Calculated properties

Crystal & System & Functional & Remark & Change in transition-state energy from the clean surface, with both energies relative to the gas [eV] \\
\hline
reaction Ru(tmm)(CO)3* + O* → Ru(CH2C(CH)CH2)(CO)3* + OH* on Ru(0001) precovered with 10.1 O per nm² & 1.59 nm² cell, tmm: trimethylenemethane & RPBE//rev-vdW-DF2 & the clean surface's cell may differ in width & 3.18 \\
CH4* → CH3* + H* on Mo(321) precovered with 5.4 C/nm² & 1.11 nm² cell & rev-vdW-DF2 & this method missed its lab check on clean surfaces' barriers; the layer has a lower arrangement that the search missed; the surface itself rearranges; counts from the reactant's rearranged layer; it binds differently on the clean surface & -0.31 \\
elementary step SiH_ad → H_ad + Si_ad on the Rh(111) surface in the presence of 7.9 coadsorbed CO per nm² & 1.01 nm² cell & optB88-vdW//rev-vdW-DF2 & the same calculation in rev-vdW-DF2 missed its lab check on clean surfaces' barriers; the barrier may be too high, as the path starts above the reactants' lowest state; the clean surface's value is doubtful & 0.38 \\